Formula & Space group & System & Method & Remark & Result \\
\hline
Cd3ZnSTe2Se & Pm, #6 & - & BEEF-vdW & - & volume 31.1 Å³/atom \\
VPd2Au2 & I4/mmm, #139 & (110) surface plane, film thickness 7.8 Å & MS-B86bl & - & density of states within about 0.2 eV of the Fermi level 0.663 states/eV per atom \\
La2Ti2O7 & C2/m & - & MACE-MPA-0 (machine-learned potential) & - & bulk modulus 96 GPa \\
La3NiAlS7 & P63, #173 & As atom occupying a S lattice site (site 3 of 3), substitution level 1/28 & optB88-vdW & not the ground state; doubtful: the moment doesn't fit the electron count, so bands are partly filled on this k-mesh & net spin moment of the cell 8.128 μB; largest spin moment on one atom 1.182 μB \\